{"formula": "marcasite FeS2", "sg": "Pnnm", "xc": "WC", "remark": "doubtful", "hole eff. mass (directional harmonic avg.) [m0]": 0.850}
{"formula": "W2CuAl5", "sg": "P4/mmm", "case": "biaxial ε∥ = -1.6%, (110) plane", "xc": "SCAN", "computed VBM–CBM gap [eV]": 0.0}